Simulation summary

PBEsol on r2SCAN+rVV10 geometries gives a wurtzite AlN(0001) thin-film capacitor with its top and bottom Pt(111) electrodes shorted together (8 cation planes thick, fcc Pt strained to fit the film, abrupt single-domain model, with 1/3 N removed and 1/3 O added for each outermost cation at its top interface, polarized toward the top interface) (remark: not checked against measurements; an electrode reconstructed; an electrode reconstructed in the reference capacitor) a top-interface CBO shift from the stoichiometric-interface value of -0.70 eV.